Calculated properties

We ran r²SCAN on Sc2Fe5C4 (scandium iron carbide) (Fmmm, orthorhombic) and found that its mean Bader atomic volume of scandium is 10.5 Å3, its mean Bader atomic volume of iron is 10.2 Å3 and its mean Bader atomic volume of carbon is 10.1 Å3. When B2 GdAg is calculated with r²SCAN, the highest spin moment in any atom-centred sphere is 7.26 μB. When Cs4K2BiAs (cesium potassium bismuth arsenide) (P-6m2, hexagonal) is calculated with r²SCAN+rVV10, the mean Bader atomic volume of cesium is 44.9 Å3, the mean Bader atomic volume of potassium is 27.4 Å3, the mean Bader atomic volume of bismuth is 73.5 Å3 and the mean Bader atomic volume of arsenic is 63.4 Å3. When RbGaPaCl6 (rubidium gallium protactinium chloride) (P-31c, trigonal) is calculated with r²SCAN+rVV10, the formation enthalpy is -1.95 eV per atom. When Au5Sn6 intermetallic (C2/m, monoclinic) is calculated with r²SCAN, the imaginary part of the dielectric constant due to interband transitions at 3 eV is 9.5 and the imaginary part of the dielectric constant due to interband transitions at 5 eV is 3.3. When NiCu2Au intermetallic (I4/mmm, tetragonal) is calculated with r²SCAN, the rigidity modulus is 51.0 GPa, the Young's modulus of elasticity is 140 GPa, the Poisson's ratio σ is 0.37, the mass per unit volume is 12.5 g cm⁻³, the bulk modulus (K) is 176 GPa and the universal elastic anisotropy (A_U) is 1.6. We ran HSE06 on K8Cr4UO18(NO3)2 (P-1, triclinic) and found that its calculated band gap E_g is 4.24 eV. When Ba2Pt2Al intermetallic (R-3m, rhombohedral) is calculated with r²SCAN+rVV10, the barium 5d density of states at the Fermi energy per eV per barium atom is 0.62, the platinum 5d density of states at the Fermi energy per eV per platinum atom is 0.15 and the aluminum 3p density of states at the Fermi energy per eV per aluminum atom is 0.54.